amorphous HfO2 surface bearing 6.7 OH groups per nm², reaction Hf(NMe2)4 → HfC8H24N4(H)* (in which the surface's O-H bond parts, with what it took from the surface in brackets; Hf(NMe2)4 = tetrakis(dimethylamido)hafnium) at a full inhibitor layer of trimethoxy(phenyl)silane (bound by SiPh(OMe)3 + H* → SiC8H11O2* + CH4O; 2.5 per nm²), cell footprint 1.19 nm², gas pressure set to 10 Pa by transition-state theory on r2SCAN+rVV10 (remark: not checked against measurements; a product has no bond to the surface, and might desorb; a surface atom is drawn up, over an unknown barrier; an unconfirmed saddle; one patch of a glass that a learned potential made; the product can fall back, so it assumes a further step that takes 1 s; with estimated vibrations) → lg(r_net / s⁻¹) per site, competing pathways excluded, T = 150 °C -30.9, lg(r_net / s⁻¹) per site, competing pathways excluded, T = 250 °C -29.0, lg(r_net / s⁻¹) per site, competing pathways excluded, T = 350 °C -27.7